Si7C (space group No. 38), shear strain of +1.12% between the [100] and [001] directions | PBEsol (remark: without LO-TO splitting) | highest zone-center phonon 627 cm⁻¹
AuCdGaTe3 (space group No. 1) | B3LYP | volume 33.8 Å³ per atom
Cd2Be2S3Se (space group Amm2) | r²SCAN | density 4.319 g/cm³ | mean distance to the nearest neighbour 2.267 Å | lattice constant a 3.741 Å | lattice constant b 7.562 Å | lattice constant c 11.36 Å | mean distance from Be to its 4 nearest neighbours 2.196 Å
Tl3Ga3SeS2Te3 (space group No. 1) | rVV10 | volume 30.2 Å³ per atom
HfRhAu2 (space group No. 123) | BEEF-vdW | formation energy -0.42 eV per atom
Bi2AsPSe8 (space group No. 1) | rVV10 | density 5.588 g/cm³ | mean distance to the nearest neighbour 2.455 Å | lattice constant a 6.200 Å | lattice constant b 6.328 Å | lattice constant c 9.423 Å | mean distance from the Bi site to its 6 nearest neighbours 3.077 Å
Ba4RhAsBrCl (space group No. 10) | r²SCAN (remark: doubtful) | hole mass (harmonic mean over directions) 1.277 m_e
VMoSiGe (space group No. 25) | r²SCAN | volume 14.6 Å³ per atom
Fe3GaAl2 (space group No. 123) | LDA | volume 11.2 Å³ per atom
ZrNbCB (space group No. 123) | MACE-MPA-0 (machine-learned potential) | bulk modulus 246 GPa
CsNaCdSnS4 (space group No. 82) | revPBE0+SOC | volume 30.2 Å³ per atom
Al5C3N (space group P63mc), +2% biaxial strain in the (0001) plane | HSE06 | calculated smallest direct gap 2.513 eV
PtPd2 (space group P-3m1), +3% biaxial strain in the (0001) plane | EAM (force field) (remark: without LO-TO splitting) | highest zone-center phonon 195 cm⁻¹
MoZr3STe7 (space group P3m1) | rVV10 | calculated band gap 0.00 eV
GaAl2Sb3 (space group No. 119), 0.5 GPa | r²SCAN | calculated smallest direct gap 1.072 eV
Au6As2O6SeS (space group No. 146), in the Ag6As2O6SeS lattice | HISS+SOC | calculated smallest direct gap 2.573 eV
SrThCl6 (space group R-3) | r2SCAN0 | calculated smallest direct gap 7.836 eV
Zn3S2Te (space group No. 160) | vdW-DF3-opt1 | calculated band gap 0.19 eV
NiCuAl (space group No. 63), -1.2% (010) biaxial strain | vdW-DF3-opt1 | volume 11.5 Å³ per atom
PbHg3S4 (space group No. 121) | PBEsol (remark: doubtful) | electron effective mass 0.29 electron masses
SrPtAl (space group P-62m), on the lattice of CaPtAl | PBEsol | mean distance to the nearest neighbour 2.755 Å | mean distance from the Sr site to its 15 nearest neighbours 3.231 Å
TiW3 (space group No. 129) | PET-MAD-S 1.6 (machine-learned potential) | formation energy -0.04 eV per atom
YCo2GeAs (space group Fmm2) | r²SCAN | magnetic moment 0.32 μB per atom
BeCd3Te4 (space group No. 121) | LDA | formation energy -0.35 eV per atom
Sn3P4 (space group No. 215) | MACE-MPA-0 (machine-learned potential) | shear modulus (Hill average) 24.12 GPa | Young's modulus (Hill average) 60.59 GPa | elastic constant C11 67.10 GPa | elastic constant C12 28.57 GPa | elastic constant C44 28.02 GPa | Poisson's ratio (Hill average) 0.256
ScAlSn (space group No. 63) | PET-OMat-S (machine-learned potential) | shear modulus (Hill average) 29.65 GPa | Young's modulus (Hill average) 77.70 GPa | Poisson's ratio (Hill average) 0.310 | longitudinal speed of sound in a polycrystal 4.685 km/s | transverse speed of sound in a polycrystal 2.458 km/s | elastic Debye temperature 294.3 K
Rb2AuCl (space group No. 166) | PBEsol | static dielectric constant 6.0
Sc3Au2Zn3 (space group No. 189) | LDA | density of states within about 0.2 eV of the Fermi level 0.802 states/eV per atom
CsRbCaBr4 (space group No. 107), in the CsRbCaCl4 lattice | r²SCAN | mean distance to the nearest neighbour 2.889 Å | mean distance from the Br site to its first shell of neighbours 2.727 Å
HfV2C2 (space group No. 166) | PET-OMAD-S (machine-learned potential) (remark: without LO-TO splitting) | highest zone-center phonon 635 cm⁻¹
ordered ScAl0.5Ga0.5 (space group No. 123), in the Sc2ZnGa lattice | SG4 | density of states within about 0.2 eV of the Fermi level 0.407 states/eV per atom | mean Fermi velocity 3.926 10⁵ m/s
Hf3Si4C7 (space group No. 160), in the Ti3Si4C7 lattice | PBEsol | lowest optical phonon at the zone centre (negative if imaginary) -57.41 cm⁻¹